{"compound": "Ni2PdP", "space_group": "I-4", "system": "(130) surface, no spin", "method": "r²SCAN", "surface formation energy [J m-2]": 1.61}